Simulation summary

| Crystal | Case | Theory | Remark | A_iso(¹¹⁵In) [MHz] | ¹¹⁵In HFCC (smallest-magnitude principal component) [MHz] | ¹¹⁵In hyperfine coupling tensor principal component (intermediate in magnitude) [MHz] | Principal hyperfine parameter Aii of ¹¹⁵In (largest in magnitude) [MHz] |
|---|---|---|---|---|---|---|---|
| amorphous In-Ga-Zn oxide (In:Ga:Zn = 1:3:2) | In atom (neighbours O at 2.10, 2.12, 2.14, 2.16, 2.20 and 2.48 Å; nearest metal Ga at 2.93 Å; 4.51 Å from the defect) at an O vacancy (charge +1; the missing O was bonded to 1 Ga and 3 Zn; nearest metals Zn at 1.4 Å, Ga at 1.6 Å, Ga at 3.2 Å, Zn at 3.2 Å and Ga at 3.6 Å) | HSE06 on r2SCAN geometries | not checked against measurements; a learned potential made the glass; this method's Ga and In couplings were 30 to 70% too small in two measured radicals; the isotropic part lacks core polarization; this form is never the stable one in HSE06 | 14.5 | 14.0 | 14.2 | 15.4 |
| amorphous InGaZnO4 of low density (4.75 g/cm³) | In atom (neighbours O at 2.06, 2.12, 2.14 and 2.16 Å; nearest metal Zn at 2.89 Å; 1.74 Å from the defect) with the most spin in its sphere at an O vacancy (charge +1; the missing O was bonded to 1 In, 1 Ga and 1 Zn; nearest metals In at 1.7 Å, Zn at 1.9 Å, Ga at 2.7 Å, Zn at 2.9 Å and Zn at 3.6 Å) | HSE06 on r2SCAN geometries | not checked against measurements; a learned potential made the glass; this method's Ga and In couplings were 30 to 70% too small in two measured radicals; the isotropic part lacks core polarization; this form is never the stable one in HSE06 | 2356 | 2269 | 2276 | 2524 |
| a-In-Ga-O (cation ratio In:Ga = 1:1) | In atom (neighbours O at 2.01, 2.06, 2.09, 2.27 and 2.54 Å; nearest metal Ga at 3.30 Å; 3.92 Å from the defect) at an O vacancy holding one H (charge 0; as H on metal; the missing O was bonded to 1 In and 2 Ga; nearest metals In at 1.6 Å, Ga at 2.0 Å, Ga at 2.7 Å, Ga at 3.5 Å and In at 3.7 Å) | LAK on r2SCAN geometries | not checked against measurements; a learned potential made the glass; the isotropic part lacks core polarization; this form is never the stable one in HSE06 | 52.4 | 50.1 | 50.4 | 56.8 |
| non-crystalline In–Ga–Zn oxide with [In]:[Ga]:[Zn] = 2:1:1 | In atom (neighbours O at 2.12, 2.13, 2.17, 2.17 and 2.32 Å; nearest metal Zn at 2.97 Å; 2.09 Å from the defect) with the most spin in its sphere at an O vacancy (charge +1; the missing O was bonded to 3 In and 1 Zn; nearest metals In at 2.1 Å, Zn at 2.2 Å, In at 2.3 Å, In at 2.5 Å and Ga at 3.3 Å) | LAK on r2SCAN geometries | not checked against measurements; a learned potential made the glass; it may ionize in a larger cell; the isotropic part lacks core polarization; this form is never the stable one in HSE06 | 1539 | 1492 | 1493 | 1633 |
| non-crystalline In–Ga–Zn oxide with [In]:[Ga]:[Zn] = 1:2:1 | In atom (neighbours O at 2.08, 2.14, 2.26 and 2.32 Å; H at 2.01 Å; nearest metal Ga at 2.96 Å; 2.01 Å from the defect) at an O vacancy holding one H (charge 0; as H on metal; the missing O was bonded to 1 In, 1 Ga and 1 Zn; nearest metals Ga at 1.8 Å, In at 2.1 Å, Zn at 2.5 Å, Ga at 2.9 Å and Zn at 3.1 Å) | LAK on r2SCAN geometries | not checked against measurements; a learned potential made the glass; it may ionize in a larger cell; the isotropic part lacks core polarization; this form is never the stable one in HSE06 | 2015 | 1964 | 1968 | 2115 |
| non-crystalline In–Ga–Zn oxide with [In]:[Ga]:[Zn] = 1:1:2 | In atom (neighbours O at 2.04, 2.11, 2.13, 2.16 and 2.21 Å; nearest metal Ga at 2.99 Å; 4.44 Å from the defect) at an O vacancy (charge +1; the missing O was bonded to 2 Ga and 1 Zn; nearest metals Ga at 1.6 Å, Ga at 2.0 Å, Zn at 2.3 Å, Zn at 3.5 Å and Ga at 3.6 Å) | r²SCAN | not checked against measurements; a learned potential made the glass; this method's Ga and In couplings were 30 to 70% too small in two measured radicals; the isotropic part lacks core polarization; this form is never the stable one in HSE06 | 60.1 | 58.8 | 59.1 | 62.6 |
| amorphous In-Ga-Zn oxide (In:Ga:Zn = 3:1:2) | In atom (neighbours O at 2.05, 2.08, 2.20 and 2.29 Å; nearest metal In at 3.23 Å; 1.92 Å from the defect) with the most spin in its sphere at an O vacancy (charge +1; the missing O was bonded to 2 In and 1 Ga; nearest metals In at 1.9 Å, In at 2.1 Å, Ga at 2.3 Å, In at 3.3 Å and In at 3.7 Å) | HSE06 on r2SCAN geometries | not checked against measurements; a learned potential made the glass; it may ionize in a larger cell; this method's Ga and In couplings were 30 to 70% too small in two measured radicals; the isotropic part lacks core polarization; this form is never the stable one in HSE06 | 1761 | 1692 | 1695 | 1898 |
| a-In-Zn-O (cation ratio In:Zn = 2:1) | In atom (neighbours O at 2.03, 2.05, 2.09, 2.18 and 2.30 Å; nearest metal In at 3.13 Å; 3.71 Å from the defect) at an O vacancy (charge +1; the missing O was bonded to 1 In and 2 Zn; nearest metals Zn at 1.8 Å, In at 2.1 Å, Zn at 2.5 Å, In at 3.5 Å and In at 3.5 Å) | LAK on r2SCAN geometries | not checked against measurements; a learned potential made the glass; the isotropic part lacks core polarization; this form is never the stable one in HSE06 | -34.2 | -33.1 | -33.5 | -35.9 |
| a-In-Zn-O (cation ratio In:Zn = 1:2) | In atom (neighbours O at 2.09, 2.09, 2.10, 2.15 and 2.33 Å; nearest metal Zn at 3.11 Å; 4.37 Å from the defect) at an O vacancy (charge +1; the missing O was bonded to 4 In; nearest metals In at 1.9 Å, In at 2.0 Å, In at 2.5 Å, Zn at 2.9 Å and In at 3.0 Å) | HSE06 on r2SCAN geometries | not checked against measurements; a learned potential made the glass; it may ionize in a larger cell; this method's Ga and In couplings were 30 to 70% too small in two measured radicals; the isotropic part lacks core polarization; this form is never the stable one in HSE06 | 37.1 | 36.3 | 36.5 | 38.4 |